Calculated properties

Fe2CoNi2 intermetallic (No. 8) | RPBE | net magnetic moment: 1.65 μB/atom